Task: estimate the r2SCAN+D3(BJ)-ATM result for the barium niobium tin oxide Ba₂NbSnO₆ (Fm3̄m).
Answer: density of states within about 0.2 eV of the Fermi energy 0.177 states/eV per atom

Q: What does PET-OMat-S (machine-learned potential) give for Ga7NP6 (R3m) (remark: without LO-TO splitting)?
A: The highest Γ-point phonon frequency is 559 1/cm.

Q: What does GGA-PBEsol give for K2 O5 S2 (P2₁/m) (biaxial ε_∥ = -1.5%, (001) plane)?
A: The strain energy is 1.301 meV atom⁻¹ and the ⟨σ_∥⟩ (tension positive) is -0.777 GPa.

Task: estimate the optB88-vdW result for RbIF6 (R-3m).
Answer: directionally averaged hole effective mass (harmonic mean) 2.728 m0, elastic tensor component C11 57.03 GPa, elastic tensor component C12 22.68 GPa, elastic tensor component C13 7.40 GPa and elastic tensor component C33 43.29 GPa

Q: What does r²SCAN give for Cu2 O2 S2 Sc1 Y1 (P4mm)?
A: The crystal density is 5.153 g/cm3, the ⟨d_NN⟩ is 2.244 Å, the cell parameter a is 3.720 Å, the unit cell dimension c is 8.313 Å and the average distance from the S site to its 4 nearest neighbors is 2.390 Å.

Q: What does HSE give for the manganese beryllium zinc oxide MnBeZn₂O₄ (I4̄2m) (ε_[110] = -1.6%, uniaxial) (remark: without LO-TO splitting)?
A: The highest Γ-point phonon frequency is 667 1/cm.

Q: What does r²SCAN give for Cd2 Pb2 S3 Se1 (R3̄m) (under +3.6% shear between [11̄00] and [0001])?
A: The lowest zone-center optical phonon frequency (negative if imaginary) is 38.45 1/cm.

Q: What does GGA-PBEsol give for LiZnAs (lithium zinc arsenide) (P4/nmm)?
A: The ΔE_f is -0.44 eV atom⁻¹.

Task: estimate the BLYP result for MgHgTe2 (P-4m2) (-0.5% biaxial strain in the (001) plane).
Answer: atomic volume 37.7 Å³ per atom

Q: What does r²SCAN give for Ga4AlAs5 (R3m)?
A: The crystal density is 4.961 g/cm3, the ⟨d_NN⟩ is 2.453 Å, the cell parameter a is 4.010 Å, the unit cell dimension c is 49.08 Å and the average distance from the As site to its 4 nearest neighbors is 2.455 Å.

Q: What does MACE-MPA-0 (machine-learned potential) give for C1 O3 Zr4 (P2/m) (remark: doubtful: it relaxed to a cell whose proportions differ from the given one's by over 8%; without LO-TO splitting)?
A: The highest Γ-point phonon frequency is 622 1/cm.

Q: What does WC give for the yttrium aluminum tin carbide Y₆AlSnC₂ (Fm3̄m)?
A: The density of states within about 0.2 eV of the Fermi energy is 0.301 states/eV per atom.

Task: estimate the PET-OMAD-S (machine-learned potential) result for Cu2ZnSiSe2Te2 (Fmm2).
Answer: ΔE_f -0.24 eV atom⁻¹

Q: What does SevenNet-l3i5 (machine-learned potential) give for ZnLuNO (Pmma)?
A: The ΔE_f is -1.68 eV atom⁻¹.

Q: What does PBEsol+D3(BJ) give for the strontium lead tin oxide SrPbSn₂O₆ (R3)?
A: The calculated E_g (direct) is 2.571 eV.

Q: What does GGA-PBEsol give for Ca4AuCu (I422) (-2% biaxial strain in the (001) plane)?
A: The calculated band-gap energy is 0.00 eV.

Q: What does TASK give for monoclinic gallium oxide?
A: The calculated band-gap energy is 4.12 eV.
Experimentally, it has a band gap of 4.9 eV (bulk).

Q: What does HSE give for the rubidium magnesium bismuth bromide RbMgBiBr₆ (P312)?
A: The atomic volume is 38.5 Å³ per atom.

Task: estimate the PBEsol+D3 result for O2 S3 Sb2 Sr2 (C2/m) (biaxial ε_∥ = -1.2%, (001) plane).
Answer: atomic volume 20.5 Å³ per atom

Task: estimate the HSE03+SOC result for MgSc2Ir (P4/mmm) (remark: doubtful).
Answer: average electron speed at the Fermi level 5.457 10⁵ m/s

Task: estimate the MACE-MPA-0 (machine-learned potential) result for Fe₃PtMn₂ intermetallic (Cmmm).
Answer: lowest zone-center optical phonon frequency (negative if imaginary) 129.2 1/cm

Q: What does r²SCAN give for the indium palladium bismuth antimonide In₄Pd₄BiSb₃ (P4̄3m)?
A: The crystal density is 8.758 g/cm3, the ⟨d_NN⟩ is 2.799 Å, the cell parameter a is 6.516 Å and the average distance from the Pd site to its 8 nearest neighbors is 2.822 Å.

Task: estimate the GGA-PBEsol result for Al2 Ba1 Se2 Te2 (Cccm) (ε_[100] = +2%, uniaxial).
Answer: calculated E_g (direct) 2.475 eV

Task: estimate the GGA-PBEsol result for As1 B2 P1 (P4̄m2) (biaxial ε_∥ = +1.5%, (100) plane).
Answer: strain energy 6.812 meV atom⁻¹ and ⟨σ_∥⟩ (tension positive) 5.676 GPa